DFT results

BeCu4S5 (beryllium copper sulfide) (space group R3m) / PET-OMat-S (machine-learned potential) (remark: without LO-TO splitting) / ω_max(Γ): 513 cm⁻¹